Relaxed structures from a DFT study of the reaction CH(CH3)2* → H* + C3H6(g) (β-hydride elimination; the group's β H atom goes to a surface Ge atom that is two bonds from its site) at the two atoms of one dimer (Ge-CH(CH3)2 and Ge-H) on otherwise clean Ge(001)-2×1

They can include metastable forms and reference structures, such as a clean host or a free molecule. Learned potentials proposed many of the starting structures, and made any amorphous part.

A slab (C3Ge112H40), relaxed in r2SCAN+rVV10 with the first 64 atoms held:
155
Lattice="16.001 0 0 0 16.001 0 0 0 25" pbc="T T F"
H 2 0.829 6
H 6 0.829 6
H 10.001 0.829 6
H 14.001 0.829 6
H 2 3.171 6
H 6 3.171 6
H 10.001 3.171 6
H 14.001 3.171 6
H 2 4.829 6
H 6 4.829 6
H 10.001 4.829 6
H 14.001 4.829 6
H 2 7.171 6
H 6 7.171 6
H 10.001 7.171 6
H 14.001 7.171 6
H 2 8.83 6
H 6 8.83 6
H 10.001 8.83 6
H 14.001 8.83 6
H 2 11.172 6
H 6 11.172 6
H 10.001 11.172 6
H 14.001 11.172 6
H 2 12.83 6
H 6 12.83 6
H 10.001 12.83 6
H 14.001 12.83 6
H 2 15.172 6
H 6 15.172 6
H 10.001 15.172 6
H 14.001 15.172 6
Ge 2 2 7
Ge 6 2 7
Ge 10.001 2 7
Ge 14.001 2 7
Ge 2 6 7
Ge 6 6 7
Ge 10.001 6 7
Ge 14.001 6 7
Ge 2 10.001 7
Ge 6 10.001 7
Ge 10.001 10.001 7
Ge 14.001 10.001 7
Ge 2 14.001 7
Ge 6 14.001 7
Ge 10.001 14.001 7
Ge 14.001 14.001 7
Ge 0 2 8.414
Ge 4 2 8.414
Ge 8.001 2 8.414
Ge 12.001 2 8.414
Ge 0 6 8.414
Ge 4 6 8.414
Ge 8.001 6 8.414
Ge 12.001 6 8.414
Ge 0 10.001 8.414
Ge 4 10.001 8.414
Ge 8.001 10.001 8.414
Ge 12.001 10.001 8.414
Ge 0 14.001 8.414
Ge 4 14.001 8.414
Ge 8.001 14.001 8.414
Ge 12.001 14.001 8.414
Ge 4.014 0 9.827
Ge 7.94 0 9.825
Ge 12.011 -0.001 9.828
Ge 15.937 0 9.824
Ge 4.059 3.999 9.821
Ge 7.987 3.998 9.821
Ge 12.06 3.999 9.824
Ge 15.982 4.001 9.826
Ge 4.012 8 9.825
Ge 7.952 8 9.821
Ge 12.023 8 9.821
Ge 15.936 8.001 9.826
Ge 4.058 12.002 9.821
Ge 7.988 12.004 9.821
Ge 12.06 12.002 9.825
Ge 15.982 12.001 9.826
Ge 1.967 0.001 11.145
Ge 2.029 4.002 11.143
Ge 10.026 4.002 11.143
Ge 1.967 8 11.146
Ge 9.983 7.998 11.141
Ge 2.028 12.002 11.143
Ge 10.026 11.998 11.144
Ge 9.966 15.998 11.156
Ge 5.974 0 11.332
Ge 13.97 0 11.332
Ge 6.029 3.994 11.32
Ge 14.026 4.007 11.335
Ge 5.98 8 11.315
Ge 13.973 8.001 11.339
Ge 6.027 12.008 11.318
Ge 14.026 11.995 11.334
Ge 2.001 2.002 12.532
Ge 10.006 2.004 12.537
Ge 2.002 5.999 12.536
Ge 10.046 5.995 12.515
Ge 2.001 10.003 12.533
Ge 10.047 10.002 12.51
Ge 2.001 14.001 12.534
Ge 10.004 13.993 12.544
Ge 6.002 2.002 12.794
Ge 14.003 2.002 12.791
Ge 5.993 5.998 12.77
Ge 13.984 6 12.806
Ge 5.989 10.004 12.766
Ge 13.985 10.002 12.806
Ge 6.002 14 12.792
Ge 14.002 13.999 12.79
Ge 8.103 9.967 14.049
Ge 0.09 1.873 14.129
Ge 8.091 1.863 14.135
Ge 3.914 2.131 14.128
Ge 11.919 2.13 14.134
Ge 3.917 5.873 14.128
Ge 11.885 5.915 14.129
Ge 8.104 6.036 14.062
Ge 0.084 6.129 14.126
Ge 0.084 9.87 14.125
Ge 3.915 10.131 14.125
Ge 11.884 10.091 14.125
Ge 3.915 13.872 14.129
Ge 11.921 13.868 14.138
Ge 0.089 14.126 14.129
Ge 8.086 14.14 14.14
Ge 3.014 0.001 14.914
Ge 11.019 -0.001 14.916
Ge 0.989 4.004 14.916
Ge 9.043 3.96 14.931
Ge 3.015 8.001 14.913
Ge 0.988 11.996 14.918
Ge 9.039 12.04 14.929
Ge 11.316 8.006 15.296
Ge 8.818 8.004 15.352
Ge 0.625 -0.001 15.739
Ge 8.628 0.002 15.746
Ge 3.383 4.001 15.743
Ge 11.423 4.02 15.734
Ge 0.627 8 15.737
Ge 3.384 12.001 15.742
Ge 11.421 11.979 15.736
H 6.002 8.552 16.449
H 6.269 6.812 16.615
H 11.785 8.007 16.766
C 6.491 7.785 17.061
C 7.988 8.044 17.163
H 7.814 10.196 17.333
H 8.474 7.222 17.701
C 8.295 9.363 17.856
H 9.366 9.571 17.905
H 6.026 7.811 18.052
H 7.907 9.358 18.879

A slab (C3Ge112H40), relaxed in r2SCAN+rVV10 with the first 64 atoms held:
155
Lattice="16.001 0 0 0 16.001 0 0 0 25" pbc="T T F"
H 2 0.829 6
H 6 0.829 6
H 10.001 0.829 6
H 14.001 0.829 6
H 2 3.171 6
H 6 3.171 6
H 10.001 3.171 6
H 14.001 3.171 6
H 2 4.829 6
H 6 4.829 6
H 10.001 4.829 6
H 14.001 4.829 6
H 2 7.171 6
H 6 7.171 6
H 10.001 7.171 6
H 14.001 7.171 6
H 2 8.83 6
H 6 8.83 6
H 10.001 8.83 6
H 14.001 8.83 6
H 2 11.172 6
H 6 11.172 6
H 10.001 11.172 6
H 14.001 11.172 6
H 2 12.83 6
H 6 12.83 6
H 10.001 12.83 6
H 14.001 12.83 6
H 2 15.172 6
H 6 15.172 6
H 10.001 15.172 6
H 14.001 15.172 6
Ge 2 2 7
Ge 6 2 7
Ge 10.001 2 7
Ge 14.001 2 7
Ge 2 6 7
Ge 6 6 7
Ge 10.001 6 7
Ge 14.001 6 7
Ge 2 10.001 7
Ge 6 10.001 7
Ge 10.001 10.001 7
Ge 14.001 10.001 7
Ge 2 14.001 7
Ge 6 14.001 7
Ge 10.001 14.001 7
Ge 14.001 14.001 7
Ge 0 2 8.414
Ge 4 2 8.414
Ge 8.001 2 8.414
Ge 12.001 2 8.414
Ge 0 6 8.414
Ge 4 6 8.414
Ge 8.001 6 8.414
Ge 12.001 6 8.414
Ge 0 10.001 8.414
Ge 4 10.001 8.414
Ge 8.001 10.001 8.414
Ge 12.001 10.001 8.414
Ge 0 14.001 8.414
Ge 4 14.001 8.414
Ge 8.001 14.001 8.414
Ge 12.001 14.001 8.414
Ge 4.063 0 9.822
Ge 7.989 0.001 9.826
Ge 12.063 0.001 9.824
Ge 15.987 0 9.826
Ge 4.02 4.001 9.826
Ge 7.94 3.999 9.824
Ge 12.014 3.995 9.818
Ge 15.945 3.999 9.82
Ge 4.067 8.001 9.827
Ge 7.981 8.001 9.824
Ge 12.049 8.002 9.821
Ge 15.991 8.001 9.826
Ge 4.022 11.999 9.828
Ge 7.941 12.001 9.827
Ge 12.01 12.002 9.821
Ge 15.944 12.002 9.821
Ge 2.032 0.001 11.144
Ge 10.035 -0.001 11.149
Ge 1.973 4.002 11.143
Ge 9.976 3.998 11.139
Ge 2.035 8.002 11.148
Ge 10.021 8.004 11.146
Ge 1.972 12.001 11.143
Ge 9.973 11.989 11.15
Ge 6.029 0.002 11.328
Ge 14.027 0.001 11.332
Ge 5.974 4.011 11.337
Ge 13.973 3.989 11.313
Ge 6.03 8.003 11.341
Ge 14.02 8.002 11.315
Ge 5.977 11.99 11.341
Ge 13.971 12.012 11.315
Ge 2 2.002 12.531
Ge 9.995 2.002 12.538
Ge 2.002 5.999 12.537
Ge 9.966 5.992 12.505
Ge 2 10.004 12.538
Ge 9.952 10 12.534
Ge 2.001 14.001 12.532
Ge 10.001 13.995 12.529
Ge 5.996 2.004 12.788
Ge 13.999 2.002 12.792
Ge 6.021 6.004 12.81
Ge 14.015 5.992 12.759
Ge 6.024 9.997 12.82
Ge 14.011 10.01 12.762
Ge 5.997 14.003 12.786
Ge 13.999 14.001 12.793
Ge 11.909 6.021 14.049
Ge 3.91 1.876 14.127
Ge 11.91 1.864 14.135
Ge 0.088 2.127 14.126
Ge 8.078 2.138 14.134
Ge 0.079 5.859 14.122
Ge 8.131 5.931 14.116
Ge 3.918 6.135 14.134
Ge 3.916 9.871 14.133
Ge 11.908 9.981 14.065
Ge 0.077 10.138 14.123
Ge 0.088 13.87 14.128
Ge 8.087 13.886 14.116
Ge 3.912 14.13 14.128
Ge 11.91 14.143 14.132
Ge 8.118 10.072 14.164
Ge 8.986 0.011 14.913
Ge 3.013 4.007 14.918
Ge 10.953 3.958 14.934
Ge 0.955 7.999 14.891
Ge 3.013 12 14.917
Ge 10.954 12.051 14.939
Ge 0.989 15.998 14.913
Ge 11.202 7.996 15.316
Ge 8.708 7.984 15.352
Ge 3.377 0.003 15.739
Ge 11.376 0.003 15.747
Ge 0.618 3.996 15.742
Ge 8.572 4.03 15.724
Ge 3.324 8.003 15.734
Ge 0.618 12.001 15.743
Ge 8.572 12.013 15.726
H 6.234 6.878 16.696
H 11.83 7.983 16.722
H 6.137 8.63 16.91
C 8.122 7.824 17.25
C 6.605 7.717 17.291
H 8.563 6.874 17.575
H 8.218 9.916 17.816
C 8.644 8.957 18.121
H 9.731 9.047 18.081
H 6.25 7.576 18.318
H 8.362 8.791 19.166

A slab (C3Ge112H40), relaxed in r2SCAN+rVV10 with the first 64 atoms held:
155
Lattice="16.001 0 0 0 16.001 0 0 0 25" pbc="T T F"
H 2 0.829 6
H 6 0.829 6
H 10.001 0.829 6
H 14.001 0.829 6
H 2 3.171 6
H 6 3.171 6
H 10.001 3.171 6
H 14.001 3.171 6
H 2 4.829 6
H 6 4.829 6
H 10.001 4.829 6
H 14.001 4.829 6
H 2 7.171 6
H 6 7.171 6
H 10.001 7.171 6
H 14.001 7.171 6
H 2 8.83 6
H 6 8.83 6
H 10.001 8.83 6
H 14.001 8.83 6
H 2 11.172 6
H 6 11.172 6
H 10.001 11.172 6
H 14.001 11.172 6
H 2 12.83 6
H 6 12.83 6
H 10.001 12.83 6
H 14.001 12.83 6
H 2 15.172 6
H 6 15.172 6
H 10.001 15.172 6
H 14.001 15.172 6
Ge 2 2 7
Ge 6 2 7
Ge 10.001 2 7
Ge 14.001 2 7
Ge 2 6 7
Ge 6 6 7
Ge 10.001 6 7
Ge 14.001 6 7
Ge 2 10.001 7
Ge 6 10.001 7
Ge 10.001 10.001 7
Ge 14.001 10.001 7
Ge 2 14.001 7
Ge 6 14.001 7
Ge 10.001 14.001 7
Ge 14.001 14.001 7
Ge 0 2 8.414
Ge 4 2 8.414
Ge 8.001 2 8.414
Ge 12.001 2 8.414
Ge 0 6 8.414
Ge 4 6 8.414
Ge 8.001 6 8.414
Ge 12.001 6 8.414
Ge 0 10.001 8.414
Ge 4 10.001 8.414
Ge 8.001 10.001 8.414
Ge 12.001 10.001 8.414
Ge 0 14.001 8.414
Ge 4 14.001 8.414
Ge 8.001 14.001 8.414
Ge 12.001 14.001 8.414
Ge 4.014 0 9.827
Ge 7.939 0 9.825
Ge 12.011 -0.001 9.828
Ge 15.936 0 9.824
Ge 4.06 3.999 9.821
Ge 7.988 3.997 9.82
Ge 12.061 3.999 9.824
Ge 15.983 4.001 9.826
Ge 4.012 8 9.825
Ge 7.952 8.001 9.821
Ge 12.022 8 9.821
Ge 15.935 8.001 9.825
Ge 4.059 12.002 9.821
Ge 7.988 12.004 9.821
Ge 12.061 12.002 9.824
Ge 15.983 12.001 9.826
Ge 1.967 -0.001 11.144
Ge 2.03 4 11.143
Ge 10.026 4.002 11.143
Ge 1.967 8 11.145
Ge 9.982 7.997 11.142
Ge 2.03 12.002 11.143
Ge 10.027 11.997 11.143
Ge 9.965 15.998 11.155
Ge 5.974 0.001 11.332
Ge 13.971 0 11.332
Ge 6.03 3.994 11.32
Ge 14.027 4.007 11.334
Ge 5.98 8 11.316
Ge 13.973 8.001 11.338
Ge 6.029 12.008 11.319
Ge 14.028 11.994 11.334
Ge 2.003 2 12.532
Ge 10.007 2.004 12.537
Ge 2.001 5.999 12.535
Ge 10.046 5.994 12.516
Ge 2.001 10.002 12.532
Ge 10.049 10.002 12.51
Ge 2.002 14 12.535
Ge 10.007 13.993 12.543
Ge 6.003 2.002 12.794
Ge 14.005 2.002 12.791
Ge 5.993 5.999 12.77
Ge 13.985 5.999 12.804
Ge 5.991 10.004 12.768
Ge 13.987 10.002 12.805
Ge 6.003 14 12.793
Ge 14.005 13.999 12.79
Ge 0.091 1.873 14.128
Ge 8.092 1.864 14.135
Ge 3.915 2.132 14.128
Ge 11.921 2.132 14.134
Ge 3.917 5.872 14.127
Ge 11.887 5.915 14.126
Ge 8.103 6.038 14.065
Ge 0.083 6.131 14.126
Ge 0.086 9.871 14.126
Ge 8.106 9.969 14.052
Ge 3.916 10.133 14.125
Ge 11.887 10.09 14.124
Ge 3.916 13.873 14.129
Ge 11.924 13.869 14.137
Ge 0.09 14.128 14.13
Ge 8.087 14.143 14.14
Ge 3.016 0.001 14.915
Ge 11.022 0 14.917
Ge 0.988 4.005 14.915
Ge 9.043 3.961 14.932
Ge 3.019 8.002 14.913
Ge 0.989 11.997 14.916
Ge 9.04 12.044 14.929
Ge 11.32 8.004 15.293
Ge 8.824 8.006 15.352
Ge 0.626 0 15.741
Ge 8.631 0.004 15.747
Ge 3.382 4.002 15.742
Ge 11.424 4.022 15.735
Ge 0.629 8.001 15.739
Ge 3.384 12.001 15.742
Ge 11.422 11.98 15.737
H 6.076 8.802 16.52
H 6.169 7.036 16.56
H 11.793 8.003 16.762
C 6.491 7.949 17.069
C 8.007 8.05 17.166
H 8.081 10.202 17.42
H 8.408 7.159 17.663
C 8.454 9.298 17.914
H 9.541 9.376 17.98
H 6.039 7.952 18.066
H 8.053 9.299 18.932
